DFT results

With PBEsol+DMFT, we obtain for Pd5Ta in Cmmm, orthorhombic (+1.6% biaxial strain in the (010) plane) a highest long-lived on-site d-electron moment in the paramagnetic (PM) phase of 0.019 μB, a largest equal-time local magnetic moment of any d shell of 0.740 μB and a m*/m_band of 1.024.

With DD-RSH-CAM, we obtain for S4Se2Sn2Zr in P3m1, trigonal (+3% uniaxial strain along [11-20]) a calculated bandgap energy of 1.46 eV.

With GLLB-SC, we obtain for BeCd2STe2 in Cm, monoclinic a calculated bandgap energy of 1.89 eV.

Calculations on Sb2S3 in P-1 with rVV10 yield a density ρ of 3.947 g/cm³, a mean nearest-neighbor separation of 2.498 Å, a lattice parameter along the a axis of 6.357 Å, a lattice parameter b of 8.729 Å, a c of 10.61 Å and a mean distance d_avg of the 3 nearest atoms from the Sb site of 2.515 Å. Experimentally, Sb2S3 (orthorhombic, Pnma) has a density of 4.61 g/cm³ (single crystal, 293 K).